First-principles data

tetragonal YRhCuSi2 (I-4m2, #119)
functional: DFT-r2SCAN
interband ε2 (3 eV): 9.1
interband ε2 (5 eV): 7.2

orthorhombic YZr2Ir2In3 (Amm2, #38)
functional: DFT-r2SCAN
interband ε2 (3 eV): 16
interband ε2 (5 eV): 9.4

hexagonal ZrAgZn (P-6m2, #187)
functional: DFT-r2SCAN
interband ε2 (3 eV): 8.5
interband ε2 (5 eV): 7.5

Zr3Pt3ZnIn2 (Amm2)
functional: DFT-r2SCAN
interband ε2 (0.5 eV): 25
interband ε2 (0.75 eV): 27
interband ε2 (1 eV): 23
interband ε2 (1.25 eV): 19
interband ε2 (1.5 eV): 23
interband ε2 (2 eV): 29

monoclinic Ag4Zn5Al2 (P2/m, #10)
functional: DFT-r2SCAN
interband ε2 (3 eV): 10
interband ε2 (5 eV): 2.3

orthorhombic Cu4ZnSi (Cmcm, #63)
functional: DFT-r2SCAN
interband ε2 (3 eV): 7.7
interband ε2 (5 eV): 7.2

CaRhCuGe2 (I-4m2)
functional: DFT-r2SCAN
interband ε2 (0.5 eV): 62
interband ε2 (0.75 eV): 46
interband ε2 (1 eV): 28
interband ε2 (1.25 eV): 14
interband ε2 (1.5 eV): 11
interband ε2 (2 eV): 6.2

monoclinic W2Ru3Ir3 (Pm, #6)
functional: DFT-r2SCAN
interband ε2 (3 eV): 40
interband ε2 (5 eV): 14